DFT results

r2SCAN+D4 gives zinc silicon nitride in R3m, no. 160 a CBM effective mass of 0.26 m₀. SCAN+rVV10 gives Ag3LiS2 in R-3m, no. 166 a CBM effective mass of 0.41 m₀.